We ran rev-vdW-DF2//r2SCAN+rVV10 on the etch step (*Si)2(*SiBr)SiBr + HF(g) → (*Si)2(*SiBr)SiF + HBr(g) (HF replacing Br) on silicon (100) surface in the 2×1 reconstruction with one bromine atom at each end of every dimer (1.18 nm² cell) (remark: not checked against measurements) and found that its energy of adsorption before reaction (negative = favourable) is -0.18 eV, its reaction energy from separated reactants to separated products is -0.08 eV, its reaction energy before product desorption (relative to isolated reactants) is -0.30 eV and its desorption energy of the gas-phase product is 0.21 eV.
When the reaction O-WF5* + H → O-WF4* + HF (ligand's removal by a hydrogen atom; following O-H* + WF6 → O-WF5* + HF; the grafted W is bonded to one O of the surface) on low-cristobalite SiO2(101) carrying 4.9 single (Q³) SiOH groups per 100 Å² (1.63 nm² cell) is calculated with HSE06-D3(BJ)//r2SCAN+rVV10 with a ωB97M-V cluster correction (remark: not checked against measurements; no other adsorption site was searched), the pre-reaction adsorption energy (negative = energetically favorable) is 0.02 eV.